Calculated properties

wurtzite CdSe (space group P63mc), F on Se's site by HSE06 => (+1/0) charge transition level above the VBM 1.57 eV, (+1/0) charge transition level below the CBM 0.02 eV
monoclinic HfO2 (space group P21/c), S on O's site next to Y on Hf's site by r²SCAN (remark: S_O–Y_Hf(+7) may not be converged; the host may rearrange around S_O–Y_Hf(+5); S_O–Y_Hf(+5) may not be converged; a level of S_O–Y_Hf may be missing) => (+7/+5) charge transition level above the VBM -0.36 eV
strontium selenite (space group P2_1/c), interstitial oxygen by r²SCAN+rVV10 with HSE06 band edges (remark: further charges may be stable) => (0/-2) charge transition level above the VBM 3.44 eV, (0/-2) charge transition level below the CBM 2.45 eV
Ga3Al2P3S3 (space group Pmm2), vacant aluminum site by r²SCAN with HSE06 band edges => (-1/-2) charge transition level above the VBM 1.61 eV, (-1/-2) charge transition level below the CBM 1.06 eV, (-2/-3) charge transition level above the VBM 2.02 eV, (-2/-3) charge transition level below the CBM 0.65 eV
rhombohedral beta-cuprous thiocyanate, silicon at the nitrogen position by r²SCAN with HSE06 band edges => (+1/0) charge transition level above the VBM 0.50 eV, (+1/0) charge transition level below the CBM 2.92 eV, (0/-1) charge transition level above the VBM 1.41 eV, (0/-1) charge transition level below the CBM 2.01 eV
rock-salt SrSe (space group Fm-3m), O on Se's site by DD-RSH-CAM (remark: further charges may be stable) => (+2/0) charge transition level above the VBM 0.61 eV, (+2/0) charge transition level below the CBM 3.12 eV
double perovskite lanthanum zinc titanate, vacant lanthanum site by r²SCAN with HSE06 band edges (remark: further charges may be stable) => (+2/+1) charge transition level above the VBM 0.88 eV, (+2/+1) charge transition level below the CBM 3.81 eV, (+1/-3) charge transition level above the VBM 0.91 eV, (+1/-3) charge transition level below the CBM 3.78 eV
strontium indium oxide (space group Pnma), tin at the indium position, 4c site (0.08, 0.25, 0.89) by r²SCAN with HSE06 band edges (remark: further charges may be stable) => (+1/0) charge transition level above the VBM 3.44 eV, (+1/0) charge transition level below the CBM 0.02 eV